compound; space group; system; method; remark; result
ordered Hg0.4Zn0.6Se; Cm; tellurium dopant on a selenium site (site 2 of 5), on 1 of 15 sublattice sites; r2SCAN; -; "lattice constant a 13.83 Å; lattice constant b 4.150 Å; lattice constant c 10.20 Å; mean distance from the doped site to its 4 nearest neighbours 2.661 Å; change in volume per atom 1.423 %"
Hf2S; P63/mmc; Re substituting for Hf, 1 in 16; r2SCAN; -; "lattice constant a 3.362 Å; lattice constant c 11.86 Å; mean distance from the doped site to its 3 nearest neighbours 2.605 Å; change in volume per atom -0.191 %"
(11-20) V4AuAlC2 surface; P-6m2; thickness t = 5.8 Å; PBEsol; -; work function 4.05 eV
Sc2Au3In; P-3m1; -; mBEEF; doubtful: it includes the strain energy of another functional's geometry; formation energy -0.86 eV per atom